{"compound": "PdCu2In2", "space_group": "R-3m", "method": "GAM", "density of states N(E) averaged over approximately E_F ± 0.2 eV [states/eV per atom]": 0.273}
{"compound": "Ga₂Ir₂Mg", "space_group": "P4/mbm", "system": "at 6 GPa", "method": "DFT-r2SCAN", "density of states N(E) averaged over approximately E_F ± 0.2 eV [states/eV per atom]": 0.229}
{"compound": "CoNi₄Pd", "space_group": "C2/m", "system": "+3% uniaxial strain along [100], other dimensions held", "method": "DFT-PBEsol", "density of states N(E) averaged over approximately E_F ± 0.2 eV [states/eV per atom]": 1.404, "near-E_F spin polarization [%]": -76.98, "largest atomic spin magnetic moment [μB]": 1.863, "strain-induced change in total energy [meV per atom]": 9.262, "applied uniaxial stress (σ > 0 for tension) [GPa]": 8.555}
{"compound": "GeNi₂PtSc₄", "space_group": "R3̄m", "method": "r2SCAN+rVV10", "density of states N(E) averaged over approximately E_F ± 0.2 eV [states/eV per atom]": 0.632}